At the DFT-r2SCAN level, ordered LaPSe0.5S0.5 (space group Pnma, orthorhombic) shows a ΔH_mix relative to LaPS (Pnma) and LaPSe (Pnma) of 18.20 meV per atom.